crystal & space group & theory & bulk modulus B [GPa] \\
\hline
Mn$_3$Ru & Cmcm, No. 63 & DFT-r2SCAN & 126 \\